Computed values

At the r2SCAN+rVV10 level, SrCeO3 in the ilmenite (FeTiO3-type) structure (sp. gr. R-3, zero applied stress) (remark: not checked against measurements; the ilmenite-type cell's phonons weren't tested) shows an average Sr–ligand bond length of 2.534 Å, a Sr-site ECoN of 5.9, an average Ce–ligand bond length of 2.262 Å and a Ce-site ECoN of 5.9.
At the r2SCAN+rVV10 level, La/Al co-doped SrTiO3 perovskite (1 La replacing Sr and 1 Al replacing Ti per 4 f.u.) (lowest-energy configuration found, (001) film under +1% biaxial strain, space group P1) (remark: not checked against measurements; for one orientation of the dopants) shows an average Sr–ligand bond length of 2.730 Å, a shortest Sr bond length of 2.573 Å, a Sr-site ECoN of 11.3, a maximum atomic displacement of Sr relative to its ideal position of 0.07 Å, an average La–ligand bond length of 2.674 Å and a shortest La bond length of 2.554 Å.
At the r2SCAN+rVV10 level, perovskite SrHfO3:Mg (1 Mg_Sr per 8 f.u.) (stress-free, space group Pm) (remark: not checked against measurements) shows an average Sr–ligand bond length of 2.659 Å, a shortest Sr bond length of 2.472 Å, a Sr-site ECoN of 8, a maximum atomic displacement of Sr relative to its ideal position of 0.23 Å, an average Mg–ligand bond length of 2.064 Å and a shortest Mg bond length of 2.049 Å.